First-principles data

Crystal & Symmetry & Method & Result \\
\hline
NdCoGe2 & Cmcm & DFT-r2SCAN & electric field gradient Vzz at Co -1.22 ×10²¹ V/m²; Co-site field-gradient asymmetry parameter 0.62; modulus of the cobalt nuclear quadrupole coupling e²Qq/h 12.4 MHz; highest NQR transition frequency for Co 2.54 MHz \\
ordered CsI0.75Cl0.25 & Cmmm & r²SCAN+rVV10 & volume per atom 52.7 Å3/atom \\
Li4Ni3Cr3Te2O16 & Cm & r²SCAN+U & Fermi-level density of states g(EF) in the presence of SOC 0.15 per eV per atom \\
Ta4Nb3W2 & C2/m & DFT-r2SCAN & volume per atom 17.5 Å3/atom \\